threefold vacancy in HfO2, 3 nm on 3.5 nm of SiO2 was studied in r2SCAN (Freysoldt), where its Eb equals 0.000 eV, its memory window width equals 4.34 V, its log10 of the retention time in seconds equals 7.08 and its log10 of the erase time in seconds equals -0.696.